DFT results

According to r2SCAN+D3(BJ), an atomically thin sheet of anhydrous lithium hydroxide in P4/nmm (2-layer slab) has an ionization energy of 5.31 eV. According to PET-OMat-S (machine-learned potential), the (010) surface of Ga2AsSb in Pmc21 (14.6 Å film) has a surface energy of 0.39 J/m2. At the LDA level, TiMoS2Se2 in P3m1 shows a density of states within about 0.4 eV of the Fermi level of 0.297 states/eV per atom. At the LDA level, a neutral lead-site vacancy (next to 3 Br and 3 I) in Pb2SnBr2I4 in P3m1 (cell size N_atoms = 36) shows a net spin moment of the cell of 0.000 μB and a largest spin moment on one atom of 0.000 μB. According to PBE, a (110) slab of PtAl in P4/mmm (11.4 Å thin film) has a mean distance to the nearest neighbour of 2.615 Å, a distance between the film's outermost nuclei of 9.159 Å and a shortest distance between two atoms of 2.578 Å. According to PBEsol, a neutral rhodium-site vacancy in NdRh2Si2 in I4/mmm (supercell size: 25 atoms, reference: pure elements) has a formation energy of 2.86 eV. According to PBEsol, rocksalt scandium monoselenide in Fm-3m has a formation energy of -1.68 eV/atom. According to optB88-vdW, a neutral antimony-site vacancy in Sb3As in R-3m (biaxially strained by +1.5% in the (0001) plane, supercell of 32 atoms, arsenic-rich) (remark: doubtful: it includes the strain energy of another functional's geometry) has a formation energy of 1.44 eV.